First-principles data

Crystal	Space group	Case	Theory	Remark	Result
bare Ir(111)	-	ordered monolayer of the phosphonic acid C12H11O3P (R-PO(OH)2 → RPO3H* + ½ H2, R = biphenyl-4-yl), 3.93 molecules per nm², 2 per cell	r²SCAN+rVV10 on rev-vdW-DF2 geometries	this kind of calculation missed its lab check; such changes were mostly too negative	Φ_coated − Φ_uncoated -2.14 eV
the gas-phase ligand exchange WH(CH3)5 + SiH4 → WH2(CH3)4 + SiH3CH3	-	-	PBE0-D3(BJ)//ωB97X-D3(BJ)	not checked against measurements	298 K activation enthalpy for the singlet channel measured from the separated-reactant asymptote 21.9 kJ mol⁻¹
Ge–O bond breaking by HF(aq) in the oxide of SiGe modeled as a Ge(OH)3-OSiH3 cluster	-	no further explicit waters, etchant at 1 mol/L, associative path	PBE0-D3(BJ)/SMD//B3LYP-D4	this method missed its lab check	Gibbs free energy of the product complex relative to the separated reactants at 25 °C 3.2 kJ mol⁻¹
HF2⁻-induced splitting of the Si–Si linkage in Si(SiH3)3-SiH3 (a molecular model of silicon) in water with NH4⁺ present	-	with 3 extra waters treated explicitly, 1 mol L⁻¹ preassembled etchant, direct pathway involving no adduct	PBE0-D3(BJ)/SMD//B3LYP-D4	this method missed its lab check	ΔG‡ at 25 °C (maximum rise in G from the reactants or any prior minimum) 145.7 kJ mol⁻¹; log10 of the per-bond transition state theory rate in s⁻¹ at 25 °C with 1 M preformed etchant complex -12.7
single Zr atom adsorbed at a close-packed step of Ta(110)	-	-	RPBE	the same calculation in r2SCAN+rVV10 missed its lab check on barriers	hopping activation energy on the upper side of the step, on the terrace 0.259 eV; edge-diffusion activation barrier at the lower step edge (hop mechanism) 0.316 eV; barrier for adatom descent by rolling over the step edge, from the upper-edge site 1.482 eV; saddle-point energy for hopping down the step relative to the terrace-diffusion saddle point 1.212 eV; interlayer diffusion barrier by the exchange (push-out) mechanism, from the upper step edge 0.551 eV; Ehrlich–Schwöbel barrier via atomic exchange (saddle-point energy at the step minus that on the terrace) 0.282 eV
the gas-phase ligand exchange VCl4 + Al(CH3)3 → V(CH3)Cl3 + Al(CH3)2Cl	-	-	transition-state theory with Eckart tunneling on PW6B95-D3(BJ)//ωB97X-D3(BJ)	not checked against measurements; part of the path wasn't followed, so the barrier may be higher; overstated, as the saddle lies below the reactants	log₁₀ of the rate coefficient in cm³ molecule⁻¹ s⁻¹ at 100 °C in the high-pressure limit -12.0; log₁₀ of the rate coefficient in cm³ molecule⁻¹ s⁻¹ at 200 °C in the high-pressure limit -12.5; log₁₀ of the rate coefficient in cm³ molecule⁻¹ s⁻¹ at 300 °C in the high-pressure limit -12.8; log₁₀ of the rate coefficient in cm³ molecule⁻¹ s⁻¹ at 400 °C in the high-pressure limit -12.9
slab of Si(110) whose top-layer atoms are each capped with one H	-	etch step (*Si)(*SiH)2SiH + F2(g) → (*Si)(*SiH)SiHF + *SiHF (F2 breaking the Si-Si chain bond), 1.25 nm² supercell	HSE06-D3(BJ)//r²SCAN+rVV10	its k-points omit Γ, so the gap may be too wide	computed band gap of the thin slab before the reaction step, including surface states 2.51 eV; pre-reaction highest occupied energy level of the slab with respect to vacuum -5.54 eV; lowest unoccupied level of the slab relative to the vacuum level before reaction -3.03 eV
deposition of Ti5Si3(s) from 5 Ti(CH3CH(CH3)O)4(g) and 6 Si2Cl6(g) with release of 9 SiCl4(g), 20 CH3C(CH3)O(g) and 10 H2(g)	-	-	ωB97M-V with measured sublimation enthalpies and rev-vdW-DF2's formation energy of the solid	this method missed its lab check	ΔH_rxn(298 K) 22.59 eV
α-cristobalite SiO2(101) (Si-H density 4.9 nm⁻²)	-	O atom (in HO2; bonded to O, and to Si of the surface) of reacted O3 (split into OH (with H from the slab, on Si) and HO2 (with H from the slab, on Si)), areal coverage of 0.61 per square nanometer	HSE06 ΔSCF on r²SCAN+rVV10 geometries	its lab check passed, but had no case like this; other products may be lower; less sure, as electrons probably drifted into a level that the hole pulls down	O 1s core ionization energy (relative to the vacuum level of the surface with no adsorbate, calibrated using one experimental peak) 538.86 eV; ΔEB(O 1s) relative to the substrate line 1.23 eV
clean (100)-oriented MgO surface	-	Ru atom (in a molecule with no bond to the surface; bonded to 10 C) of intact adsorbed Ru(EtCp)2, areal coverage of 0.71 per square nanometer	HSE06 ΔSCF on r²SCAN+rVV10 geometries	its lab check passed, but had no case like this; its calibration, in a metal, may not carry over; less sure for a transition metal in a compound	Ru 3d5/2 core ionization energy (relative to the vacuum level of the surface with no adsorbate, calibrated using one experimental peak) 284.84 eV
cubic ordered Mg0.75Cd0.25Te	#215	point defect Mo(Cd), atomically ordered alloy	r²SCAN+rVV10	-	nearest-neighbour distance dNN of Mo (neighbour: Te), charge +1 2.73 Å; off-center distance of the Mo dopant, charge state +1 0.14 Å; nearest-neighbour distance dNN of Mo (neighbour: Te), charge -1 2.86 Å; off-center distance of the Mo dopant, charge state -1 0.02 Å
H-covered Ge(110)	-	reaction Si(SiH3)4(g) + H* → Si(SiH3)3* + SiH4(g) (exchange with a surface group; the two bonds swap partners) at a surface Ge atom, surface cell area 1.36 nm²	r²SCAN+rVV10	-	zero-point correction to E_ads before reaction 0.00 eV; change in the reaction energy on including ZPE, for separated reactants going to separated products -0.03 eV
single Ni adatom at an A step (with a square microfacet) of Pd(111)	-	-	transition-state theory on r²SCAN+rVV10 with PBEsol's prefactor	this method missed its lab check on barriers; the slab's magnetism may be an artefact; the prefactor is assumed, and may be tenfold off	step-edge exchange rate per path for adatom descent at 25 °C 2e+07 s⁻¹; step-edge exchange rate per path for adatom descent at 100 °C 2.2e+08 s⁻¹; step-edge exchange rate per path for adatom descent at 250 °C 3.3e+09 s⁻¹; step-edge exchange rate per path for adatom descent at 400 °C 1.5e+10 s⁻¹
short-circuited TiN(111)/Pca2_1-Hf0.5Zr0.5O2(001)/TiN(111) heterostructure with each electrode terminated by its N plane	-	8 cation planes thick, ordered alloy, rock-salt TiN strained to fit the film, abrupt single-domain model, polarization counted from cubic fluorite, with 1/2 O added for each outermost cation at its top interface, polarized away from the top interface, planes counted from the interface that the polarization points away from	r²SCAN+rVV10	not checked against measurements; an electrode reconstructed	g(EF) for cation layer 7 0.00042 per eV per cation; g(EF) for cation layer 8 0.0045 per eV per cation
cubic Nb	#229	substrate-free layer, 0.7 nm thick, parallel to the (110) plane, thickness: 3 atomic layers, top-side adsorbate: ordered H at 6.4 atoms/nm², temperature: 300 K, transport direction: [001]	r²SCAN	not checked against measurements	ballistic Landauer conductance per unit width at μ − EF = -0.2 eV 13.1 G₀/nm; ballistic Landauer conductance per unit width at μ − EF = -0.1 eV 13.2 G₀/nm; ballistic Landauer conductance per unit width at μ − EF = +0.1 eV 12.1 G₀/nm; ballistic Landauer conductance per unit width at μ − EF = +0.2 eV 12.0 G₀/nm
Si-Si bond rupture of SiH-Si under attack by HF2⁻ (with NH4⁺) in aqueous solution, at a corner of a ten-atom cage of silicon with H caps, as on a (111) face (cluster model)	-	with 3 extra water molecules treated explicitly, 1 mol L⁻¹ preassembled etchant, via an associative pathway	B3LYP-D4/C-PCM	this method missed its lab check; rough, as its top isn't a saddle	free-energy increase ΔG at 25 °C between the two states identified by ωB97M-V as setting the barrier 145.1 kJ mol⁻¹
bare θ-TaN(0001), ending in Ta	-	ordered monolayer of the carboxylic acid C19H38O2 (R-COOH → RCOO* + ½ H2, R = octadecyl)	r²SCAN+rVV10 on rev-vdW-DF2 geometries	not checked against measurements; the uncoated surface has a lower, rebuilt form; a small difference, which magnifies errors; at one density or more, a carboxylate has bent over, and binds through its carbon too; at one density or more, a packing with broken molecules is lower, so the layer may not last	ΔE per added molecule (3.84 → 4.48 molecules/nm², ΔE < 0 favorable) -4.1 eV
Ge dangling bond (backed by two Ge and one Si) with N in place of the Ge near the interface of SiO2 on relaxed Si0.25Ge0.75(001)	-	located in Si0.25Ge0.75, interface 2 at a distance of 0.5 Å	HISS	one site in one model; shallow levels aren't counted	most stable defect charge state with the Fermi energy at the valence-band maximum of Si0.25Ge0.75 0.00 e; stable charge state for the Fermi level at the Si0.25Ge0.75 conduction band minimum -2 e
amorphous InZnO_x (In/Zn = 1/1)	-	In atom (bonded to 5 O; 3.62 Å from the defect) at interstitial H (charge -1; as a hydroxyl; nearest metals Zn at 2.3 Å, Zn at 2.5 Å, In at 2.8 Å, Zn at 3.3 Å and In at 3.3 Å)	HSE06 on r²SCAN geometries	such values missed their lab check, which had only other elements; a learned potential made the glass; it may ionize in a larger cell; metals trap two of the electrons, and in HSE06 such forms are almost never as stable as charge +1	indium-115 quadrupolar coupling C_Q -390 MHz
Sb-doped Si3Ge (P-4m2, 1.04% of Si sites substituted, 3.8×10²⁰ cm⁻³)	-	ordered alloy host, neutral periodic dopants, site surrounded by 2 Si and 2 Ge, undoped r2SCAN lattice kept, Wyckoff site symmetry mm2, no SOC	r²SCAN	the same calculation in HSE06 missed its lab check; another form is close in energy, and other methods may prefer it	computed doping-induced band gap change between the host-like band edges -0.015 eV
Pd/o-HfO2/Pd stack in short circuit ((001)-oriented Pca2_1 film, (111)-oriented metal)	-	8-cation-layer monodomain film, abrupt interfaces, face-centered cubic palladium strained to match, cubic fluorite as the polarization reference	spin-polarized r²SCAN+rVV10 on geometries relaxed without spin	the same calculation in r2SCAN+rVV10 missed its lab check; the electrode is strained by up to 5.3%; an electrode reconstructed; includes any change in the interface's bonding	change in electron Schottky barrier height on polarization reversal (P away from minus toward the electrode) -0.81 eV
the reaction Ni(CH2CHCH2)2* → Ni(CH2CHCH2)(CH2CHCH)* + H* on Ni/Si-terminated NiSi(111) precovered with 2.6 N(CH3)2 per nm²	-	1.16 nm² cell	r²SCAN+rVV10//rev-vdW-DF2	the same calculation in rev-vdW-DF2 missed its lab check on clean surfaces' barriers; the layer rearranges into a higher form than its reference, and a lower one may exist; any barrier to entering the layer is left out	ETS − E(gas-phase reactant) -1.14 eV
H-adatom-decorated Ni_W in isolated 1L 2H-WS2	-	-	r²SCAN+rVV10	not checked against measurements	binding energy of the complex (neutral pair from neutral constituents, > 0 is attractive) 2.30 eV
amorphous Ga2O3	-	Ga atom (with a share of the trapped electrons; neighbours O at 1.89, 2.02, 2.10 and 2.10 Å; nearest metal Ga at 2.54 Å; 1.51 Å from the defect) at an O vacancy holding one H (charge -1; as H on metal; the missing O was bonded to 3 Ga; nearest metals Ga at 1.4 Å, Ga at 1.5 Å, Ga at 2.6 Å, Ga at 2.8 Å and Ga at 3.4 Å)	r²SCAN	such values missed their lab check; a learned potential made the glass; the structure isn't a minimum in HSE06; metals trap two of the electrons	⁷¹Ga quadrupole coupling constant (C_Q) -20.7 MHz; electric field gradient asymmetry parameter 0.44